DFT results

r²SCAN gives an In atom (bonded to 6 O; to 5 O without the defect; 2.68 Å from the defect) at interstitial H (charge -1; as a hydroxyl; nearest metals Zn at 2.4 Å, In at 2.6 Å, Ga at 2.6 Å, In at 2.7 Å and In at 2.9 Å) in amorphous In-Ga-Zn-O (In:Ga:Zn = 3:1:1) (remark: not checked against measurements; a learned potential made the glass; metals trap two of the electrons, and in HSE06 such forms are almost never as stable as charge +1; includes a lasting rearrangement of the glass; without the cell's charged background, about 0.2 eV higher per unit of positive charge; with the core hole its sign may differ) a ΔEB(In 1s, initial state) with respect to the pristine-film In average of -0.30 eV and an In 1s binding energy shift in the initial-state approximation, relative to the same atom without the defect of -0.44 eV.
HSE gives magnesium- and tin-codoped wurtzite GaN, with 16.7% and 16.7% of cation sites occupied, respectively (stress-free, Ga₃₂Mg₈Sn₈N₄₈ SQS supercell, one configuration, monodomain) (remark: the same calculation in r2SCAN+rVV10 missed its lab check) a piezoelectric strain coefficient d33 of 4.5 pm/V, a piezoelectric strain coefficient d31 of -2.1 pm/V, a piezoelectric strain coefficient d15 of -3.9 pm/V and a clamped-film piezoelectric coefficient d33,f along c of 3.29 pm/V.
r²SCAN gives Cl on O's site in amorphous In-Ga-Zn oxide (In:Ga:Zn = 3:2:1) (at an O site originally bonded to Ga at 1.88 Å, Ga at 1.89 Å, In at 2.25 Å, In at 2.29 Å) (remark: a learned potential made the glass; not checked against measurements; one site in one model; includes a lasting rearrangement of the glass) a V_O filling energy per ½Cl₂ (charge 0 vacant, +1 occupied, εF at the CBM, negative if energy is released) of -1.97 eV and a V_O filling energy per ½Cl₂ (charge +2 vacant, +1 occupied, εF at the CBM, negative if energy is released) of -2.05 eV.
RPBE//rev-vdW-DF2 predicts that Si₂H₆(ads) → SiH₃SiH₂(ads) + H(ads) on Mo(321) at a F precoverage of 10.8 nm⁻² (surface cell area 1.11 nm²) (remark: an adsorbed state may be short-lived; the saddle is mainly another motion than the bond's breaking) has an Ea,rev (from separately adsorbed products) of 0.51 eV.
rev-vdW-DF2 predicts that the reaction Ru(cymene)(tmm)* → Ru(CH2C(CH)CH2)(cymene)* + H* on Ru(0001) precovered with 5.0 O per nm² (1.59 nm² cell, cymene: p-cymene, tmm: trimethylenemethane) (remark: this method missed its lab check on clean surfaces' barriers; the barrier may be too low, as DFT didn't follow the whole path) has an intrinsic activation energy of the surface step, from the adsorbed reactant of 0.60 eV.
LAK on r2SCAN geometries predicts that Pmc21 MgZnO₂ doped with 2.6×10^21 cm^-3 Si on Zn sites (12.5% substitution) (ordered alloy, charge-neutral dopants repeated periodically, cell at the pristine-host r2SCAN lattice, dopant site symmetry m (Cs), spin-orbit omitted) (remark: not checked against measurements; the host is distorted throughout the cell) has a CB velocity ratio (doped/undoped, corrected for zone folding, at the EF expected for 1 e⁻ per dopant) of 0.78, a Bloch character of the unfolded conduction band at the filling level for one electron per dopant atom of 63 %, a Si character of the conduction band at the Fermi level corresponding to one electron per dopant of 2.7 % and a projected weight of the undoped conduction band on the atom to be replaced, at the level one electron per dopant would reach of 4.0 %.
LAK on r2SCAN geometries predicts that an O atom (bonded to 1 In and 2 Ga; 2.81 Å from the defect) at an O vacancy holding two H (charge +2; as one H on metal and a hydroxyl; the missing O was bonded to 2 In and 2 Zn; nearest metals In at 2.1 Å, In at 2.1 Å, Zn at 2.2 Å, Zn at 2.5 Å and Ga at 3.4 Å) in InGaZnO₄ quenched into the amorphous state at 3 K ps⁻¹ (remark: such values missed their lab check; a learned potential made the glass) has a ¹⁷O C_Q of 5.25 MHz.
r2SCAN molecular dynamics predicts that the recoil ejection of F from the surface of initially unterminated α-Al₂O₃(0001) carrying O-to-2 F replacements at 0.7 per nm² (F sitting 2.33 Å below the top atom, 3-fold coordinated to substrate Al, kicked straight out along the normal, lateral cell area 1.37 nm², 0 K) (remark: not checked against measurements) has a recoil energy threshold of 14.7 eV and a recoil threshold in units of the frozen-atom removal energy of 1.86.